We ran r²SCAN on MoMn3Ga2C2 in P3m1, no. 156 and found that its number of 4d electrons per molybdenum atom in filled states is 5.2, its DOS-weighted average of E − EF over occupied Mo 4d states is -3.68 eV, its number of 3d electrons per manganese atom in filled states is 5.6, its DOS-weighted average of E − EF over occupied Mn 3d states is -3.05 eV, its number of 4s electrons per gallium atom in filled states is 1.2 and its DOS-weighted average of E − EF over occupied Ga 4s states is -6.98 eV.
When γ-brass Au5Cd8 is calculated with r²SCAN, the number of 5d electrons per gold atom in filled states is 9.8, the DOS-weighted average of E − EF over occupied Au 5d states is -4.84 eV, the number of 4d electrons per cadmium atom in filled states is 10 and the DOS-weighted average of E − EF over occupied Cd 4d states is -9.55 eV.
When Rh3Ir3Pt in R-3, no. 148 is calculated with r²SCAN, the number of 4d electrons per rhodium atom in filled states is 8.2, the DOS-weighted average of E − EF over occupied Rh 4d states is -3.17 eV, the number of 5d electrons per iridium atom in filled states is 7.8, the DOS-weighted average of E − EF over occupied Ir 5d states is -3.82 eV, the number of 5d electrons per platinum atom in filled states is 8.8 and the DOS-weighted average of E − EF over occupied Pt 5d states is -4.27 eV.
When ZnP4 in P4_12_12, no. 92 is calculated with r²SCAN, the number of 3d electrons per zinc atom in filled states is 10, the normalized first moment of the occupied Zn 3d projected density of states about the VBM is -6.97 eV, the number of 3p electrons per phosphorus atom in filled states is 3.6 and the normalized first moment of the occupied P 3p projected density of states about the VBM is -4.24 eV.
We ran r2SCAN+rVV10 on C3H9AsN6O4 in P-1, no. 2 and found that its number of 2p electrons per carbon atom in filled states is 1.9, its normalized first moment of the occupied C 2p projected density of states about the VBM is -6.39 eV, its number of 1s electrons per hydrogen atom in filled states is 0.5, its normalized first moment of the occupied H 1s projected density of states about the VBM is -7.32 eV, its number of 4s electrons per arsenic atom in filled states is 0.6 and its normalized first moment of the occupied As 4s projected density of states about the VBM is -9.20 eV.
When SrLa2Ag2Al7 in R-3m, no. 166 is calculated with r²SCAN, the number of 3p electrons per aluminum atom in filled states is 2.3 and the DOS-weighted average of E − EF over occupied Al 3p states is -2.79 eV.
When Ca2TiNbO6 in P2_1/m, no. 11 is calculated with r2SCAN+U, the number of 3d electrons per titanium atom in filled states is 2.1, the normalized first moment of the occupied Ti 3d projected density of states about the VBM is -3.59 eV, the number of 4d electrons per niobium atom in filled states is 2.6, the normalized first moment of the occupied Nb 4d projected density of states about the VBM is -6.50 eV, the number of 2p electrons per oxygen atom in filled states is 5.1 and the normalized first moment of the occupied O 2p projected density of states about the VBM is -4.89 eV.
We ran r2SCAN+rVV10 on Cs4Rb3AgCl8 in C2/m, no. 12 and found that its number of 5p electrons per cesium atom in filled states is 6.0, its normalized first moment of the occupied Cs 5p projected density of states about the VBM is -7.04 eV, its number of 4p electrons per rubidium atom in filled states is 6.0, its normalized first moment of the occupied Rb 4p projected density of states about the VBM is -9.18 eV, its number of 4d electrons per silver atom in filled states is 10 and its normalized first moment of the occupied Ag 4d projected density of states about the VBM is -1.27 eV.
When Pd5AgAu4 in P4/mmm, no. 123 is calculated with r²SCAN, the number of 4d electrons per palladium atom in filled states is 9.4, the DOS-weighted average of E − EF over occupied Pd 4d states is -2.01 eV, the number of 4d electrons per silver atom in filled states is 9.8, the DOS-weighted average of E − EF over occupied Ag 4d states is -4.23 eV, the number of 5d electrons per gold atom in filled states is 9.7 and the DOS-weighted average of E − EF over occupied Au 5d states is -3.99 eV.
When La2Ni4IrGe3 in P-4m2, no. 115 is calculated with r²SCAN, the number of 5d electrons per iridium atom in filled states is 8.0, the DOS-weighted average of E − EF over occupied Ir 5d states is -2.88 eV, the number of 4s electrons per germanium atom in filled states is 1.4, the DOS-weighted average of E − EF over occupied Ge 4s states is -9.08 eV, the number of 4p electrons per germanium atom in filled states is 3.1 and the DOS-weighted average of E − EF over occupied Ge 4p states is -3.31 eV.
When Sc2CuZn in P4/mmm, no. 123 is calculated with r²SCAN, the number of 3d electrons per scandium atom in filled states is 2.0, the DOS-weighted average of E − EF over occupied Sc 3d states is -1.77 eV, the number of 3d electrons per copper atom in filled states is 9.7, the DOS-weighted average of E − EF over occupied Cu 3d states is -3.37 eV, the number of 3d electrons per zinc atom in filled states is 9.9 and the DOS-weighted average of E − EF over occupied Zn 3d states is -7.28 eV.
When Sc5Mg2RhPt2 in P4/mbm, no. 127 is calculated with r²SCAN, the number of 3d electrons per scandium atom in filled states is 1.9, the DOS-weighted average of E − EF over occupied Sc 3d states is -1.99 eV, the number of 4d electrons per rhodium atom in filled states is 8.5, the DOS-weighted average of E − EF over occupied Rh 4d states is -2.71 eV, the number of 5d electrons per platinum atom in filled states is 9.0 and the DOS-weighted average of E − EF over occupied Pt 5d states is -3.94 eV.